Computed values

rhombohedral NbMoCN (R3m), (0001) in-plane biaxial strain of -1%; WC; DOS near EF (about ±0.2 eV) 0.379 states/eV per atom; mean carrier speed at the Fermi energy 5.380 10⁵ m/s; strain energy 3.935 meV/atom; average in-plane normal stress (+ tensile, − compressive) -5.805 GPa
Ta2VC3 (Immm), +2.4% biaxial strain in the (001) plane; DFT (PBE); DOS near EF (about ±0.2 eV) 0.486 states/eV per atom; strain energy 22.75 meV/atom; average in-plane normal stress (+ tensile, − compressive) 14.29 GPa
monoclinic niobium molybdenum sulfide NbMoS3 (P21/m); GFN1-xTB (tight binding); DOS near EF (about ±0.2 eV) 0.411 states/eV per atom
tetragonal titanium mercury carbide Ti2HgC2 (P4mm), uniaxial strain ∥ [110]: +1.5%; DFT (PBEsol); DOS near EF (about ±0.2 eV) 0.310 states/eV per atom
monoclinic Ni-Cu-Sn compound Ni3Cu3Sn2 (Pm), at 2.5 GPa; DFT (PBEsol); DOS near EF (about ±0.2 eV) 0.474 states/eV per atom
trigonal GaAlNAs (P3m1); RPBE; DOS near EF (about ±0.2 eV) 0.099 states/eV per atom
L12 TiNi3 (Pm-3m); AM05 (remark: doubtful: the average over energy may be far from the value at the Fermi level itself, and can even change the other way); DOS near EF (about ±0.2 eV) 0.498 states/eV per atom; mean carrier speed at the Fermi energy 1.922 10⁵ m/s
tetragonal Mg-Pd-Zn compound Mg2PdZn (P4/mmm), under uniaxial strain of -3% in the [110] direction, other dimensions fixed; DFT (PBE); DOS near EF (about ±0.2 eV) 0.297 states/eV per atom; uniaxial stress (tension positive) -4.899 GPa